Calculated properties

Calculations on Li3Pb2PaS6 in C2/m with r2SCAN shifted to the HSE06 gap yield a refractive index approximately perpendicular to (001) at a wavelength of 589 nm of 2.55, a RI at 589 nm (vibration direction 7° from a) of 2.74 and a n (E ∥ b, λ = 589 nm) of 2.78.

With r2SCAN shifted to the HSE06 gap, we obtain for K2PbP4O12 in I-4 an ordinary index no at 589 nm (E ⊥ c) of 1.64 and a refractive index nc at 589 nm of 1.66.

With r2SCAN shifted to the HSE06 gap, we obtain for CaMgSc4O8 in R3m an ordinary index no at 589 nm (E ⊥ c) of 1.93 and a refractive index nc at 589 nm of 1.89.

With r2SCAN+rVV10 shifted to the HSE06 gap, we obtain for RbCrP2SeS6 in C2 a refractive index n for 589 nm light polarised normal to (001) of 2.25, a n (E ∥ b, λ = 589 nm) of 2.47 and a refractive index at 589 nm for light polarized along a of 2.53.

With r2SCAN+U shifted to the HSE06 gap, we obtain for MoP4O12 in P-1 a 589 nm refractive index along an indicatrix axis inclined at 58° to b of 1.70, a principal index of refraction at λ = 589 nm with vibration direction 13° from c of 1.76 and a RI at 589 nm (vibration direction 24° from a) of 1.87.

With r2SCAN shifted to the HSE06 gap, we obtain for AgCrGeS3 in Cmcm a refractive index at 589 nm for light polarized along a of 3.68, a n (E ∥ b, λ = 589 nm) of 3.76 and a refractive index nc at 589 nm of 3.92.

With r2SCAN shifted to the HSE06 gap, we obtain for orthorhombic CuNb2O6 a refractive index at 589 nm for light polarized along a of 2.26, a n (E ∥ b, λ = 589 nm) of 2.23 and a refractive index nc at 589 nm of 2.19.

Calculations on KH2SCl in Pmma with r2SCAN+rVV10 shifted to the HSE06 gap yield a refractive index at 589 nm for light polarized along a of 1.55, a n (E ∥ b, λ = 589 nm) of 1.62 and a refractive index nc at 589 nm of 1.65.

Calculations on C12H13NO in P2_1 with r2SCAN+rVV10 shifted to the HSE06 gap yield a n (E ∥ b, λ = 589 nm) of 1.76, a principal index of refraction at λ = 589 nm with vibration direction 21° from c of 1.81 and a RI at 589 nm (vibration direction 32° from a) of 2.20.

With r2SCAN+U shifted to the HSE06 gap, we obtain for Sr2NiUO6 in P2_1/c a principal index of refraction at λ = 589 nm with vibration direction 11° from c of 2.11, a n (E ∥ b, λ = 589 nm) of 2.11 and a RI at 589 nm (vibration direction 24° from a) of 2.13.

With r2SCAN shifted to the HSE06 gap, we obtain for LiTlCdO3 in P2_1/m a n (E ∥ b, λ = 589 nm) of 2.45, a RI at 589 nm (vibration direction 6° from a) of 2.46 and a refractive index approximately perpendicular to (001) at a wavelength of 589 nm of 2.68.

With r2SCAN shifted to the HSE06 gap with spin–orbit coupling, we obtain for Bi2O2S in C2/c a n (E ∥ b, λ = 589 nm) of 3.14, a refractive index approximately perpendicular to (001) at a wavelength of 589 nm of 3.52 and a RI at 589 nm (vibration direction 3° from a) of 4.21.